First-principles data

We ran r2SCAN with semicore states on an In atom (bonded to 6 O at 2.12 to 2.32 Å) in amorphous InGaZnO4 (cooled at 270 K/ps) (defect-free, quenched sample 8) (remark: such values missed their lab check, which had only other elements; a learned potential made the glass; the sign means little, as η is near 1) and found that its ¹¹⁵In nuclear quadrupole coupling constant (C_Q) is -100 MHz.